DFT results

| formula | symmetry | case | theory | remark | highest optical phonon frequency at Γ [1/cm] |
|---|---|---|---|---|---|
| NbV | Cmmm, no. 65 | under biaxial strain of -2.4% in the (010) plane | MACE-MPA-0 (machine-learned potential) | without LO-TO splitting | 212 |